Computed values

1. L12 AgCu3 (space group Pm-3m): DFT (r2SCAN) density 9.578 g/cm³, mean distance to the nearest neighbour 2.635 Å, lattice constant a 3.727 Å, mean distance from the Ag site to its 12 nearest neighbours 2.635 Å
2. CrPd4Au3 (space group I4/mmm): DFT (PBEsol) density 14.52 g/cm³, mean distance to the nearest neighbour 2.743 Å, lattice constant a 3.984 Å, lattice constant c 15.39 Å, mean distance from the Pd site to its 12 nearest neighbours 2.786 Å
3. Na$_2$HgMnCl$_6$ (space group R3), AFM, alternating (0001) planes: DFT (r2SCAN) density 3.577 g/cm³, mean distance to the nearest neighbour 2.584 Å
4. BaSrYNbO$_6$ (space group I$\bar{4}$): hybrid DFT (HSE06) density 5.767 g/cm³, mean distance to the nearest neighbour 2.152 Å, lattice constant a 5.858 Å, lattice constant c 8.438 Å, mean distance from the Nb site to its 6 nearest neighbours 1.987 Å
5. Pb$_5$Sn$_2$Se$_7$ (space group Immm), Immm site ordering, fraction of unlike pairs = 29%: DFT (r2SCAN) density 7.500 g/cm³, mean distance to the nearest neighbour 3.045 Å, lattice constant a 4.336 Å, lattice constant b 6.138 Å, lattice constant c 30.38 Å
6. PtIr$_3$Al$_4$ (space group Im$\bar{3}$m): DFT (r2SCAN) density 13.35 g/cm³, mean distance to the nearest neighbour 2.609 Å, lattice constant a 6.025 Å, mean distance from the Ir site to its 8 nearest neighbours 2.609 Å
7. LaAlBi2 (space group P6/mmm): DFT (r2SCAN) density 8.073 g/cm³, mean distance to the nearest neighbour 3.032 Å, lattice constant a 13.82 Å, lattice constant c 4.356 Å, mean distance from the Al site to its 2 nearest neighbours 2.549 Å
8. AgCu$_2$MnSe$_4$ (space group P1): DFT (r2SCAN) density 5.646 g/cm³, mean distance to the nearest neighbour 2.402 Å, lattice constant a 6.834 Å, lattice constant b 6.913 Å, lattice constant c 7.995 Å
9. PdAu5Zn4 (space group Cmmm): DFT (r2SCAN) density 14.35 g/cm³, mean distance to the nearest neighbour 2.682 Å, lattice constant a 4.236 Å, lattice constant b 17.42 Å, lattice constant c 4.243 Å, mean distance from the Zn site to its 12 nearest neighbours 2.792 Å
10. AgGe$_2$Te$_3$ (space group C2/m), C2/m atomic arrangement: DFT (r2SCAN) density 6.878 g/cm³, mean distance to the nearest neighbour 2.921 Å, lattice constant a 7.195 Å, lattice constant b 12.52 Å, lattice constant c 7.224 Å, β of the conventional cell 109.3 °
11. BaZnPb6 (space group P4/mmm): DFT (r2SCAN) density 8.981 g/cm³, mean distance to the nearest neighbour 3.174 Å, lattice constant a 4.997 Å, lattice constant c 10.71 Å, mean distance from the Pb site to its 5 nearest neighbours 3.206 Å
12. ZnPb4S4Se (space group P1): hybrid DFT (HSE06) density 6.966 g/cm³, mean distance to the nearest neighbour 2.614 Å, lattice constant a 4.383 Å, lattice constant b 7.189 Å, lattice constant c 9.155 Å, mean distance from the Pb site to its 4 nearest neighbours 2.909 Å
13. Ta4Rh (space group I4/m): DFT (r2SCAN) density 16.08 g/cm³, mean distance to the nearest neighbour 2.799 Å, lattice constant a 7.176 Å, lattice constant c 3.316 Å, mean distance from the Rh site to its 8 nearest neighbours 2.799 Å
14. MoGa$_6$ (space group Fm$\bar{3}$m): DFT (PBEsol) (remark: doubtful) density 7.295 g/cm³, mean distance to the nearest neighbour 2.746 Å, lattice constant a 7.765 Å, mean distance from the Ga site to its 10 nearest neighbours 2.746 Å
15. InGaAl2Sb4 (space group R3m): DFT (r2SCAN) density 4.898 g/cm³, mean distance to the nearest neighbour 2.686 Å, lattice constant a 4.428 Å, lattice constant c 43.45 Å, mean distance from the Sb site to its 4 nearest neighbours 2.714 Å
16. PSeCl (space group P2$_1$/m): rev-vdW-DF2 density 3.536 g/cm³, mean distance to the nearest neighbour 2.460 Å, lattice constant a 6.142 Å, lattice constant b 3.607 Å, lattice constant c 6.164 Å, β of the conventional cell 90.32 °
17. NbVCl6 (space group Fm-3m): DFT (r2SCAN) density 2.583 g/cm³, mean distance to the nearest neighbour 2.410 Å, lattice constant a 9.715 Å, mean distance from the Cl site to its 2 nearest neighbours 2.429 Å
18. V$_6$AgSe$_8$ (space group R$\bar{3}$): DFT (r2SCAN) density 6.022 g/cm³, mean distance to the nearest neighbour 2.447 Å, lattice constant a 9.435 Å, lattice constant c 11.22 Å, mean distance from the V site to its 9 nearest neighbours 2.617 Å
19. TaPtTe$_4$ (space group P2/m): r2SCAN+D3(BJ) density 8.921 g/cm³, mean distance to the nearest neighbour 2.730 Å, lattice constant a 6.158 Å, lattice constant b 3.878 Å, lattice constant c 6.909 Å, β of the conventional cell 90.70 °
20. HgCd$_3$S$_3$Te (space group R3m): DFT (r2SCAN) density 5.684 g/cm³, mean distance to the nearest neighbour 2.585 Å, lattice constant a 4.280 Å, lattice constant c 42.08 Å, mean distance from the Cd site to its 4 nearest neighbours 2.601 Å
21. PdInCl6 (space group P-1): DFT (r2SCAN) density 3.881 g/cm³, mean distance to the nearest neighbour 2.394 Å, lattice constant a 6.091 Å, lattice constant b 6.106 Å, lattice constant c 6.598 Å, mean distance from the In site to its 6 nearest neighbours 2.553 Å
22. Sr$_2$LuFeO$_6$ (space group Fm$\bar{3}$m), +2% equibiaxial strain in (001): DFT (r2SCAN) (remark: not the ground state) density 6.382 g/cm³, mean distance to the nearest neighbour 2.082 Å, shortest distance from Lu to its first shell of neighbours 2.126 Å, longest distance from Lu to its first shell of neighbours 2.178 Å, strain normal to the (001) plane -1.034 %
23. Zr$_3$B$_2$ (space group P4/mbm): DFT (r2SCAN) density 6.460 g/cm³, mean distance to the nearest neighbour 2.282 Å, lattice constant a 6.526 Å, lattice constant c 3.565 Å, mean distance from the Zr site to its first shell of neighbours 2.766 Å
24. PdCo$_2$Si$_4$ (space group R$\bar{3}$m): DFT (r2SCAN) density 5.988 g/cm³, mean distance to the nearest neighbour 2.322 Å, lattice constant a 3.600 Å, lattice constant c 24.95 Å, mean distance from the Co site to its 8 nearest neighbours 2.326 Å
25. HgZn$_6$Te$_7$ (space group R3m): DFT (r2SCAN) density 5.976 g/cm³, mean distance to the nearest neighbour 2.658 Å, lattice constant a 4.366 Å, lattice constant c 75.03 Å, mean distance from the Hg site to its 4 nearest neighbours 2.790 Å
26. BaCuAsF (space group P4/nmm): DFT (r2SCAN) density 5.997 g/cm³, mean distance to the nearest neighbour 2.542 Å, lattice constant a 4.252 Å, lattice constant c 9.028 Å, mean distance from the Ba site to its 4 nearest neighbours 2.636 Å
27. In2GaBSb4 (space group I-42m): DFT (r2SCAN) density 5.756 g/cm³, mean distance to the nearest neighbour 2.500 Å, lattice constant a 6.095 Å, lattice constant c 12.38 Å, mean distance from the Sb site to its first shell of neighbours 2.334 Å
28. SrMg$_2$InGe (space group I4mm): DFT (r2SCAN) density 4.221 g/cm³, mean distance to the nearest neighbour 2.910 Å, lattice constant a 4.588 Å, lattice constant c 36.30 Å, mean distance from the In site to its 5 nearest neighbours 2.890 Å
29. Ce2MnIr4As3 (space group P-4m2): DFT (PBEsol) (remark: not the ground state) density 12.72 g/cm³, mean distance to the nearest neighbour 2.570 Å, lattice constant a 4.105 Å, lattice constant c 10.29 Å, mean distance from the Ce site to its 16 nearest neighbours 3.215 Å
30. V$_5$RhCd$_2$ (space group P$\bar{4}$m2): DFT (r2SCAN) density 8.160 g/cm³, mean distance to the nearest neighbour 2.505 Å, lattice constant a 4.890 Å, lattice constant c 4.957 Å, mean distance from the Cd site to its 12 nearest neighbours 2.746 Å
31. copper indium selenide (CuInSe$_2$) (space group Ima2), C2 atomic arrangement: DFT (r2SCAN) density 5.684 g/cm³, mean distance to the nearest neighbour 2.459 Å, lattice constant a 8.209 Å, lattice constant b 8.220 Å, lattice constant c 11.65 Å [expt.: CuInSe2 (tetragonal, I-42d): density 5.78 g/cm³]
32. LuRu2GaC (space group Cmcm): DFT (PBEsol) density 10.51 g/cm³, mean distance to the nearest neighbour 2.107 Å, lattice constant a 3.194 Å, lattice constant b 11.92 Å, lattice constant c 7.621 Å, mean distance from the Lu site to its 4 nearest neighbours 2.510 Å